NTa (No. 189), nickel incorporated on the nitrogen sublattice / optB86b-vdW on r²SCAN geometries (remark: not checked against measurements; may not be converged with the cell's size) / dissolution energy of Ni with bulk Ni and N$_2$ as reference states 6.27 eV
NV (No. 187), interstitial fluorine atom, most stable site, F next to 3 V and 6 N, F taken from F2 gas / r²SCAN+rVV10 on rescaled r²SCAN geometries (remark: not checked against measurements) / solution energy without ZPE correction 1.87 eV / energy of solution corrected for zero-point vibrations using r2SCAN frequencies 1.97 eV
TiSi2 (Cmcm), B trapped at a vacancy of Ti, B next to 3 Si and 3 Ti, host Si displaced off the lattice sites, including the vacancy's formation, B taken from B2H6 with release of H2, removed Ti referred to the pure element / PBEsol on rescaled r²SCAN geometries (remark: not checked against measurements) / solution energy without ZPE correction 4.30 eV / energy of solution corrected for zero-point vibrations using r2SCAN frequencies 3.96 eV
RuTi (No. 221), niobium incorporated on the ruthenium sublattice / RPBE on r²SCAN geometries (remark: not checked against measurements) / defect formation energy of dissolved Nb, chemical potentials fixed by bulk Nb and bulk Ru 1.59 eV
NTa$_2$ (No. 162), bound B–vacancy pair, with the vacancy on the N site,, the lowest of the inequivalent N sites, B next to 6 Ta, including the vacancy's formation, B taken from B2H6 with release of H2, removed N referred to the pure element / PBEsol on rescaled r²SCAN geometries (remark: not checked against measurements) / solution energy without ZPE correction 1.62 eV / energy of solution corrected for zero-point vibrations using r2SCAN frequencies 1.32 eV
Mo$_3$Si (No. 223), zinc incorporated on the molybdenum sublattice, rich limits set by the pure elements or spontaneous vacancies, ignoring other compounds / DFT-r2SCAN (remark: not checked against measurements) / Zn impurity formation energy in the Mo-rich limit, referenced to bulk Zn 1.92 eV / Zn impurity formation energy in the Si-rich limit, referenced to bulk Zn 1.48 eV
N$_3$Ta$_4$ (No. 139), interstitial hydrogen atom, most stable site, H next to 6 Ta, H taken from H2 gas / PBEsol on rescaled r²SCAN geometries (remark: not checked against measurements) / solution energy without ZPE correction -0.44 eV / energy of solution corrected for zero-point vibrations using r2SCAN frequencies -0.44 eV
Al$_3$Ni$_2$ (No. 164), scandium incorporated on the aluminum sublattice, the lowest of the inequivalent sites, rich limits set by the pure elements or spontaneous vacancies, ignoring other compounds / RPBE on r²SCAN geometries (remark: not checked against measurements) / Sc impurity formation energy in the Ni-rich limit, referenced to bulk Sc -0.33 eV / Sc impurity formation energy in the Al-rich limit, referenced to bulk Sc 0.66 eV